La2BiSbO4Te2 in Amm2, #38 / r²SCAN / mean electron mass 0.21 electron masses
barium hafnium oxide (Ba2Hf3O8) in C2/m, #12, (110) slab, 5.7 Å thick / GGA-PBEsol / electron affinity 1.69 eV
titanium vanadium molybdenum oxide (TiV2MoO6) in R3, #146, scandium substituting for titanium, 1 out of 4 / r²SCAN (remark: doubtful) / net spin moment of the cell 7 μB / largest spin moment on one atom 2.028 μB
Zr-Pd-Ag compound ZrPd2Ag in P4/mmm, #123, neutral missing silver atom, 32-atom simulation cell, with respect to the elemental phases / OFR2 (remark: doubtful: it includes the strain energy of another functional's geometry) / defect formation energy 1.14 eV
LaRhGe in C2/m, (001) surface, 5.2 Å film / HSE (remark: doubtful: it includes the strain energy of another functional's geometry) / surface energy 0.80 J/m²
V-W compound V15W in Cmmm, #65, neutral missing vanadium atom (site 4 of 7), supercell size: 32 atoms / r²SCAN+SOC / density of states within about 0.4 eV of the Fermi level 1.434 states/eV per atom
Sc-Zn-Al compound Sc2ZnAl3 in R-3m, #166, hafnium substituting for scandium, 1 out of 8 / PET-MAD-S 1.6 (machine-learned potential) / substitution energy 0.33 eV
Pt5Pd2Zn in Pbam, Fe substituting for Pd, 1 in 8 / r²SCAN / substitution energy -0.86 eV
Nb-W-Mo compound NbWMo4 in Cmm2, #35, (100) slab, 6.3 Å thick / mBEEF (remark: doubtful: it includes the strain energy of another functional's geometry) / surface energy 3.35 J/m²
nickel tantalum sulfide (NiTa2S6) in C2/m, #12, isolated sheet, 2 monolayers / HSE06+D3(BJ) (remark: doubtful) / calculated smallest direct gap 0.780 eV
Ag2CdSnTe3Se in Cm, #8 / GGA-PBEsol / volume 31.2 Å³ per atom
La-Ag compound La5Ag3 in P4/mmm, #123, (110) slab, 8.0 Å thick / r²SCAN / mean distance to the nearest neighbour 3.190 Å / distance between the film's outermost nuclei 5.908 Å / shortest distance between two atoms 3.141 Å
Hf-Au-In compound HfAuIn in I4/mmm, #139, (110) slab, 9.5 Å thick / GGA-PBEsol / surface energy 1.25 J/m²
strontium gold arsenide (SrAuAs) in P6_3/mmc, #194, (11-20) slab, 8.9 Å thick / HISS / electron affinity 3.02 eV
Y8FeGa2 in C2/m / r²SCAN+rVV10 / density of states within about 0.4 eV of the Fermi level 0.847 states/eV per atom
Ag-Al compound Ag2Al7 in P-31m, #162, (11-20) slab, 7.6 Å thick / GGA-PBEsol / work function 4.23 eV